Q: What does RPBE//rev-vdW-DF2 give for CF* → C* + F* on W(110)?
A: The activation energy (E$_{a}$) relative to the adsorbed reactant state is 0.82 eV.

Q: What does PBEsol on r2SCAN geometries give for one impact of a neutral 25 eV Ar atom on clean Si(100) (p(2×2), buckled dimers) (incident along the normal, on a line that passes 1.79 Å from Si at the top and 0.84 Å from Si 1.4 Å below the top, slab at 0 K, at the moment of the greatest force on the projectile) (remark: not checked against measurements; one trajectory, not a mean)?
A: The potential energy V (zero for the slab at rest with the projectile far away) is 8.16 eV.

Task: estimate the r²SCAN result for a Ga atom (bonded to 4 O; 3.26 Å from the defect) at an O vacancy (charge +2; the missing O was bonded to 2 Ga and 1 Zn; nearest metals Ga at 2.2 Å, Zn at 2.3 Å, Ga at 2.6 Å, Zn at 3.0 Å and Ga at 3.3 Å) in low-density amorphous InGaZnO$_{4}$ (5.24 g/cm³) (remark: not checked against measurements; a learned potential made the glass; the structure isn't a minimum in HSE06; includes a lasting rearrangement of the glass; without the cell's charged background, about 0.2 eV higher per unit of positive charge; with the core hole its sign may differ).
Answer: initial-state Ga 1s core-level binding energy shift relative to the Ga average in the defect-free film -0.34 eV and Ga 1s binding energy shift without final-state effects, relative to the same atom in the absence of the defect -0.08 eV

Task: estimate the PBEsol + Boltzmann transport with a constant mean free path result for SrSn$_{4}$ (space group Cmcm) (after r2SCAN structural relaxation, unit cell with a < c < b) (remark: the same calculation in r2SCAN missed its lab check).
Answer: low-field ordinary Hall constant at 295 K for a field applied along the a direction (positive if hole-like) -0.486 ×10⁻¹⁰ m³/C, ordinary low-field Hall coefficient R$_{H}$ for B ∥ b at 295 K (negative for electrons) 1.41 ×10⁻¹⁰ m³/C, 295 K low-field ordinary Hall coefficient (B along c, electrons negative, holes positive) -1.50 ×10⁻¹⁰ m³/C and low-field ordinary Hall constant at 295 K, averaged over field directions (positive if hole-like) -0.191 ×10⁻¹⁰ m³/C

Task: estimate the rev-vdW-DF2//r2SCAN+rVV10 result for bis(cyclopentadienyl)ruthenium adsorbed on a full inhibitor layer of bis(dimethylamino)dimethylsilane (bound by SiMe2(NMe2)2 → SiC4H12N* + C2H6N*; 1.1 per nm²), less one molecule per cell, on clean TiN(100) surface (cell footprint 1.78 nm²) (remark: not checked against measurements).
Answer: E$_{ads}$ of the molecule (negative = bound) -0.69 eV

Task: estimate the r²SCAN result for an O atom (bonded to 1 In, 1 Ga and 1 Zn; to 2 In, 1 Ga and 1 Zn without the defect; 3.72 Å from the defect) at interstitial H (charge -1; as a hydroxyl; nearest metals Zn at 2.5 Å, Ga at 2.5 Å, In at 2.7 Å, Ga at 2.8 Å and Ga at 2.8 Å) in amorphous mixed oxide of indium, gallium and zinc in the atomic proportions 2:2:1 (remark: not checked against measurements; a learned potential made the glass; metals trap two of the electrons, and in HSE06 such forms are almost never as stable as charge +1; without the cell's charged background, about 0.2 eV higher per unit of positive charge; with the core hole its sign may differ).
Answer: initial-state O 1s core-level binding energy shift relative to the O average in the defect-free film -0.09 eV and O 1s binding energy shift without final-state effects, relative to the same atom in the absence of the defect -0.70 eV

Q: What does r2SCAN on HSE06 geometries give for an O vacancy complexed with an O vacancy (VO–VO) in o-hafnium oxide (space group Pca2$_{1}$) (charge -1, spin 1/2, on the O site with 4 Hf at a mean 2.18 Å and the O site with 4 Hf at a mean 2.18 Å, about C1 symmetry, nucleus: Hf with 7 O at 2.03 to 2.26 Å, 3.48 Å from the atom with the most spin) (remark: this charge is never the stable one; the electron may be partly the host's own)?
A: The ∫(ρ↑ − ρ↓) dV over the atom's Voronoi cell is 0.012 electrons.

Q: What does r²SCAN give for a free-standing (101) slab, 0.37 nm thick, of copper dialuminide (CuAl$_{2}$) (space group I4/mcm) (6-atomic-layer slab, both surfaces Al-terminated, unrelaxed spacing of 0.34 Å to the subsurface Cu layer, T = 300 K, transport along [1-1-1]) (remark: not checked against measurements)?
A: The conductance per unit width in the ballistic limit (Fermi energy shifted by -0.2 eV) is 5.08 G₀/nm, the conductance per unit width in the ballistic limit (Fermi energy shifted by -0.1 eV) is 4.56 G₀/nm, the conductance per unit width in the ballistic limit (Fermi energy shifted by +0.1 eV) is 3.98 G₀/nm and the conductance per unit width in the ballistic limit (Fermi energy shifted by +0.2 eV) is 3.71 G₀/nm.

Q: What does r2SCAN+rVV10 give for a perovskite (SrHfO$_{3}$)_8 cell with 1 O missing and Al occupying 2 of the Hf positions (lowest arrangement found, stress-free, space group Amm2) (remark: not checked against measurements)?
A: The avg. bond distance for Sr is 2.704 Å, the shortest bond distance involving strontium is 2.451 Å, the effective coordination number (ECN) of strontium is 8.8, the maximum Sr displacement from the ideal position is 0.17 Å, the avg. bond distance for Hf is 2.068 Å and the shortest bond distance involving hafnium is 2.037 Å.

Q: What does detailed balance with unit sticking on optB88-vdW//rev-vdW-DF2 give for WOI$_{4}$ adsorbate on the silicon-terminated (112) face of tetragonal-phase WSi$_{2}$ (remark: the same calculation in rev-vdW-DF2 missed its lab check on binding energies; the surface itself rearranges; some starts fell apart, so it may be short-lived)?
A: The log10(k$_{des}$/s⁻¹) at 200 °C is -19.6, the log10(k$_{des}$/s⁻¹) at 300 °C is -13.1 and the log10(k$_{des}$/s⁻¹) at 400 °C is -8.5.

Task: estimate the harmonic transition-state theory on rev-vdW-DF2 result for the reaction iPr-amd* → CH3CH(CH3)NC(CH2)NCH(CH3)CH3* + H* on Ni/Si-terminated NiSi(111) (iPr-amd: N,N'-diisopropylacetamidinate) (remark: this method missed its lab check on barriers).
Answer: log10 of the rate constant of the forward reaction in s⁻¹ at 200 °C 0.5, log10 of the rate constant of the forward reaction in s⁻¹ at 300 °C 2.7, log10 of the rate constant of the forward reaction in s⁻¹ at 400 °C 4.3 and log10 of the site-normalized backward rate constant in s⁻¹ at unit coverages, 300 °C 3.1

Q: What does ωB97M-V//ωB97X-D3(BJ) give for the gas-phase dissociative electron attachment e⁻ + MnCl(CO)2 → MnCl(CO)⁻ + CO (remark: not checked against measurements; spin-contaminated)?
A: The E$_{th}$ (thermochemical, 0 K) is -0.49 eV.

Q: What does r2SCAN + T-matrix and Boltzmann transport give for Na at an interstitial site (Na$_{\mathrm{i}}$) in 4H-silicon carbide (space group P6$_{3}$mc) (polytype 4H, defect charge +1, defect conc. 1E20/cm3, temp. 300 K, RTA, excl. free-carrier scattering) (remark: this method missed its lab check on dopants that give free carriers; the defect's scattering is probably a little low)?
A: The vibrational frequency below which modes carry 50% of the phonon heat flux is 3.9 THz and the phonon mean-free-path threshold below which 50% of heat conduction occurs is 980 nm.

Task: estimate the r2SCAN+rVV10 result for one H2 molecule in BPSG with an atomic ratio B:P:Si = 3:2:14 (modeled as Si$_{28}$B$_{6}$P$_{4}$O$_{75}$) (at the limiting constriction of one cell, ringed by 4 Si, 1 B, 2 P and 7 O atoms, centre 1.96 Å from the nearest atom of the unperturbed matrix, nearest contact H–O at 2.35 Å) (remark: the glass is a bond-switching model).
Answer: hop length 4.8 Å, largest net atomic displacement in the glass network on barrier crossing 0.2 Å, barrier height of that single hop above the higher of its two minima, at coarser numerical settings 0.42 eV and E$_{TS}$ − E(deeper site) for that single hop at coarser settings 0.44 eV

Task: estimate the harmonic transition-state theory on RPBE//rev-vdW-DF2 result for the reaction acac* → CH3C(O)CHC(CH2)O* + H* on Ru(10-11) (acac: acetylacetonate).
Answer: log10 of the rate constant of the forward reaction in s⁻¹ at 200 °C 12.0, log10 of the rate constant of the forward reaction in s⁻¹ at 300 °C 12.2, log10 of the rate constant of the forward reaction in s⁻¹ at 400 °C 12.3 and log10 of the site-normalized backward rate constant in s⁻¹ at unit coverages, 300 °C 7.0

Task: estimate the ωB97M-V//ωB97X-D3(BJ) result for the gas-phase dissociative electron attachment e⁻ + Sn(OEt) → Sn⁻ + OEt (remark: not checked against measurements; a structure keeps a stray imaginary mode).
Answer: E$_{th}$ (thermochemical, 0 K) 1.96 eV

Task: estimate the PBEsol result for layered hexagonal (held flat) AlN with Gd on 16.7% of the cation sites (clamped to the wurtzite phase's (0001) plane at +3% biaxial strain, one quasi-random Al40Gd8N48 cell) (remark: the same calculation in HSE06 missed its lab check; 4f levels left out).
Answer: computed bandgap energy (counting any defect levels) 1.8 eV

Q: What does r2SCAN+rVV10 give for the reaction C6H6N* + H2 → aniline + H* at a full inhibitor layer of aniline (bound by aniline + OH* → C6H6N* + H2O; 2.3 per nm²) on hydroxylated monoclinic ZrO2(-111), with 4.5 bridging OH per nm² (1.33 nm² cell)?
A: The q$_{Bader}$ of the reacting Zr atom at the transition state is 2.64 e and the q$_{Bader}$ of the reacting N atom at the transition state is -1.25 e.

Q: What does r²SCAN give for P42/nmc tetragonal ZrO$_{2}$, Nd on 6.25% of cation sites, compensating O vacancies on 1.56% of O sites (relaxed lattice parameters and positions (zero stress), one Zr$_{30}$Nd$_{2}$O$_{63}$ SQS, no configurational averaging) (remark: the same calculation in r2SCAN+rVV10 missed its lab check)?
A: The energy relative to the polar orthorhombic Pca2_1 phase is 4.4 meV per formula unit.

Task: estimate the r²SCAN result for a free-standing 1.1 nm thick (111) film of Rh (space group Fm-3m) (5 atomic layers, with 8 Cl atoms/nm² adsorbed in an ordered layer on the top face, 300 K, current along [10-1], by projection on atomic spheres) (remark: the adsorbed atoms are so close that they probably repel and overlap).
Answer: relative contribution of adsorbed chlorine to the ballistic conductance 1.6 %, fraction of the ballistic conductance carried by layer 1 from the top 18.7 %, fraction of the ballistic conductance carried by layer 2 from the top 19.2 %, fraction of the ballistic conductance carried by layer 3 from the top 16.9 %, fraction of the ballistic conductance carried by layer 4 from the top 20.3 % and fraction of the ballistic conductance carried by layer 5 from the top 23.3 %

Q: What does scalar-relativistic r2SCAN give for an isolated system of one neutral gallium atom and one neutral molybdenum atom (lowest state found, E(AB) − E(A) − E(B)) (remark: not checked against measurements)?
A: The two-body interaction energy at 0.7 Å separation is 600.3 eV, the two-body interaction energy at 0.8 Å separation is 356.8 eV, the two-body interaction energy at 0.9 Å separation is 222.8 eV, the two-body interaction energy at 1 Å separation is 142.5 eV, the two-body interaction energy at 1.1 Å separation is 92.05 eV and the two-body interaction energy at 1.2 Å separation is 59.87 eV.

Task: estimate the harmonic transition-state theory on RPBE//rev-vdW-DF2 result for the reaction Mo(N(CH3)2)4* + O* → Mo(CH3NCH2)(N(CH3)2)3* + OH* on Mo(111).
Answer: log10 of the site-normalized forward rate constant in s⁻¹ at unit coverages, 200 °C 6.7, log10 of the site-normalized forward rate constant in s⁻¹ at unit coverages, 300 °C 7.8, log10 of the site-normalized forward rate constant in s⁻¹ at unit coverages, 400 °C 8.5 and log10 of the site-normalized backward rate constant in s⁻¹ at unit coverages, 300 °C 4.7

Q: What does r²SCAN give for an O atom (bonded to 1 In and 2 Ga; 3.11 Å from the defect) at interstitial H (charge -1; as a hydroxyl; nearest metals Ga at 2.4 Å, Zn at 2.6 Å, In at 2.7 Å, Ga at 2.8 Å and In at 2.9 Å) in amorphous mixed oxide of indium, gallium and zinc in the atomic proportions 3:2:1 (remark: such values missed their lab check; a learned potential made the glass; it may ionize in a larger cell; metals trap two of the electrons, and in HSE06 such forms are almost never as stable as charge +1)?
A: The C_Q (e²qQ/h) of ¹⁷O is 3.64 MHz and the quadrupole asymmetry parameter η is 0.55.

Task: estimate the ωB97M-V/SMD//B3LYP-D4 with 12 explicit outer waters result for [Cu(C$_{3}$H$_{3}$O$_{4}$)(H$_{2}$O)$_{2}$](aq) (T-shaped, singlet, ligand bound by 1 carboxyl O, protonated at carboxyl O; ligand, in any protonation state: malonate).
Answer: total intrinsic atomic orbital (IAO) charge on the outer waters 0.01 e